Simulation summary

formula, system, theory, remark, average initial-state O 1s BE shift vs. the same atoms in the defect-free cell [eV]
a-InGaZnO4 obtained at a quenching rate of 3 K ps⁻¹, "13 O atoms (those within 4 Å of the defect) at an O vacancy holding one H (charge +1; as H on metal; the missing O was bonded to 3 In and 1 Zn; nearest metals Zn at 2.0 Å, In at 2.0 Å, In at 2.7 Å, In at 3.1 Å and Ga at 3.3 Å)", r2SCAN, "not checked against measurements; a learned potential made the glass; without the cell's charged background, about 0.2 eV higher per unit of positive charge", 0.04